Cu2Al2Te3S (space group C2) by an optimally tuned hybrid (PBE-based, with a spin-orbit correction) => computed E_g^dir − E_g (optimally tuned hybrid) 0.00 eV
ilmenite-type lithium metaarsenate (space group R-3, No. 148) by an optimally tuned hybrid (PBE-based, with a spin-orbit correction) => computed E_g^dir − E_g (optimally tuned hybrid) 0.22 eV
dirubidium peroxide (Rb2O2) (space group Immm, No. 71) by an optimally tuned hybrid (PBE-based, with a spin-orbit correction) => computed E_g^dir − E_g (optimally tuned hybrid) 0.09 eV
Ge1 Li1 Te2 (space group P-1, No. 2) by an optimally tuned hybrid (PBE-based, with a spin-orbit correction) => computed E_g^dir − E_g (optimally tuned hybrid) 0.21 eV
thortveitite-type lutetium disilicate by an optimally tuned hybrid (PBE-based, with a spin-orbit correction) => computed E_g^dir − E_g (optimally tuned hybrid) 0.00 eV
Ba1 O3 (space group Aea2, No. 41) by an optimally tuned hybrid (PBE-based, with a spin-orbit correction) => computed E_g^dir − E_g (optimally tuned hybrid) 0.00 eV
Lu2O2S (space group P-3m1) by an optimally tuned hybrid (PBE-based, with a spin-orbit correction) => computed E_g^dir − E_g (optimally tuned hybrid) 0.07 eV
distrontium stannate (Sr2SnO4) (space group P42/ncm, No. 138) by an optimally tuned hybrid (PBE-based, with a spin-orbit correction) => computed E_g^dir − E_g (optimally tuned hybrid) 0.00 eV
Cl1 N1 Zn2 (space group Pna21, No. 33) by an optimally tuned hybrid (PBE-based, with a spin-orbit correction) => computed E_g^dir − E_g (optimally tuned hybrid) 0.01 eV
Ag3 As1 Se4 (space group Pmn21, No. 31) by an optimally tuned hybrid (PBE-based, with a spin-orbit correction) => computed E_g^dir − E_g (optimally tuned hybrid) 0.00 eV
PbGeO3 (space group R-3) by an optimally tuned hybrid (PBE-based, with a spin-orbit correction) => computed E_g^dir − E_g (optimally tuned hybrid) 0.25 eV
Cu1 Li3 O12 V4 (space group C2, No. 5) by an optimally tuned hybrid (PBE-based, with a spin-orbit correction) => computed E_g^dir − E_g (optimally tuned hybrid) 0.05 eV
Ca1 Ge1 O5 Sn1 (space group C2/c, No. 15) by an optimally tuned hybrid (PBE-based, with a spin-orbit correction) => computed E_g^dir − E_g (optimally tuned hybrid) 0.02 eV
AgZn2InSe4 (space group I-42m) by an optimally tuned hybrid (PBE-based, with a spin-orbit correction) => computed E_g^dir − E_g (optimally tuned hybrid) 0.00 eV
TlCaPO4·6H2O (space group Pmn21, No. 31) by an optimally tuned hybrid (PBE-based, with a spin-orbit correction) => computed E_g^dir − E_g (optimally tuned hybrid) 0.09 eV
Sr2ZnGe2O7 (space group P-421m) by an optimally tuned hybrid (PBE-based, with a spin-orbit correction) => computed E_g^dir − E_g (optimally tuned hybrid) 0.00 eV
Al1 H6 Li1 Mg1 (space group P321, No. 150) by an optimally tuned hybrid (PBE-based) => computed E_g^dir − E_g (optimally tuned hybrid) 0.23 eV, tuned fraction of short-range exact exchange 44.6 %, mean-square spread of the Wannier orbital chosen for optimal tuning 1.16 Å²
YZnPO (space group R-3m) by an optimally tuned hybrid (PBE-based, with a spin-orbit correction) => computed E_g^dir − E_g (optimally tuned hybrid) 0.07 eV
Bi1 O4 Te1 (space group Cc, No. 9) by an optimally tuned hybrid (PBE-based, with a spin-orbit correction) => computed E_g^dir − E_g (optimally tuned hybrid) 0.13 eV
O9 Sr3 Y4 (space group R32, No. 155) by an optimally tuned hybrid (PBE-based, with a spin-orbit correction) => computed E_g^dir − E_g (optimally tuned hybrid) 0.00 eV
Ag1 Ga1 Se3 Zn1 (space group Cm, No. 8) by an optimally tuned hybrid (PBE-based, with a spin-orbit correction) => computed E_g^dir − E_g (optimally tuned hybrid) 0.00 eV
half-Heusler ThPtSn by an optimally tuned hybrid (PBE-based, with a spin-orbit correction) => computed E_g^dir − E_g (optimally tuned hybrid) 0.18 eV
Ga3SiCN3 (space group Pm) by an optimally tuned hybrid (PBE-based, with a spin-orbit correction) => computed E_g^dir − E_g (optimally tuned hybrid) 0.00 eV
cubic ZrO2 (space group Fm-3m) by an optimally tuned hybrid (PBE-based, with a spin-orbit correction) => computed E_g^dir − E_g (optimally tuned hybrid) 0.40 eV
4H-SnSe2 (space group P63mc) by an optimally tuned hybrid (PBE-based, with a spin-orbit correction) => computed E_g^dir − E_g (optimally tuned hybrid) 0.34 eV
Ag1 Al1 Cd1 Te3 (space group Cm, No. 8) by an optimally tuned hybrid (PBE-based, with a spin-orbit correction) => computed E_g^dir − E_g (optimally tuned hybrid) 0.00 eV
AuScO2 (space group P63/mmc) by an optimally tuned hybrid (PBE-based, with a spin-orbit correction) => computed E_g^dir − E_g (optimally tuned hybrid) 0.00 eV
Ge1 O8 Zr3 (space group I-42m, No. 121) by an optimally tuned hybrid (PBE-based, with a spin-orbit correction) => computed E_g^dir − E_g (optimally tuned hybrid) 0.19 eV
Mg2Sn2AsP3 (space group C2) by an optimally tuned hybrid (PBE-based, with a spin-orbit correction) => computed E_g^dir − E_g (optimally tuned hybrid) 0.00 eV
delafossite CuAlO2 (space group R-3m) by an optimally tuned hybrid (PBE-based, with a spin-orbit correction) => computed E_g^dir − E_g (optimally tuned hybrid) 0.50 eV
As2 Be1 K4 (space group R-3m, No. 166) by an optimally tuned hybrid (PBE-based, with a spin-orbit correction) => computed E_g^dir − E_g (optimally tuned hybrid) 0.00 eV
CdSiP2 (space group I-42d) by an optimally tuned hybrid (PBE-based, with a spin-orbit correction) => computed E_g^dir − E_g (optimally tuned hybrid) 0.00 eV